DFT results

Crystal  Case  Functional  Remark  log10 of the ratio of the uptake rate on Ru(0001) to that on ZrO2 at 150 °C  log10 of the ratio of the uptake rate on Ru(0001) to that on ZrO2 at 250 °C  log10 of the ratio of the uptake rate on Ru(0001) to that on ZrO2 at 350 °C
bare Ru(0001) vs. hydroxylated monoclinic ZrO2(-111) (4.5 bridging OH nm⁻²)  initial uptake of bis(ethylcyclopentadienyl)ruthenium after the inhibitor 3-hexyne (100 Pa; a layer with a one-molecule gap in each cell wherever it stays), precursor pressure of 10 Pa  transition-state theory on r2SCAN+rVV10 (no better than guessing on published processes)  this method missed its lab check on sticking probabilities; first steps on ideal surfaces, not a film's selectivity; this approach missed its lab check on selectivity; uptake on Ru(0001) is rough; uptake on ZrO2 is rough  11.4  9.2  7.8